AuLa2LiO2Te2 (P-4m2); MVS; me* 1.55 mₑ
Cs3LaSc2S6 (Cm); r²SCAN+rVV10 (remark: doubtful); me* 0.70 mₑ
O3PtSr (P63mc); LMBJ (remark: doubtful); me* 5.28 mₑ
CaHf2O6Pb (Imm2); r²SCAN (remark: doubtful); me* 0.51 mₑ
BeZnGeSiAs4 (I-4); r²SCAN; me* 0.32 mₑ
Na3Ta2NbO9 (Cmmm); GGA-PBEsol (remark: doubtful); me* 0.40 mₑ
HgMg4STe4 (R3m); GGA-PBEsol; me* 0.10 mₑ
BaO6PtW (P312); GGA-PBEsol (remark: doubtful); me* 2.36 mₑ
Be2S2Te3Zn3 (R3m); r²SCAN; me* 0.24 mₑ
AsClSe (R3m); rev-vdW-DF2; me* 0.27 mₑ
AlBiO6Sr2 (I4/m); AK13; me* 0.42 mₑ
KNS3 (R3m); HSE; me* 0.52 mₑ